crystal & space group & case & functional & result \\
\hline
Na2CdSnSe4 & I-42m & - & DD-RSH-CAM & calculated band gap 2.58 eV \\
RhPt2B & Pmmn & neutral Pt-on-Rh antisite (Pt_Rh), 32 atoms per supercell & rev-vdW-DF2 & density of states within about 0.4 eV of the Fermi level 0.675 states/eV per atom \\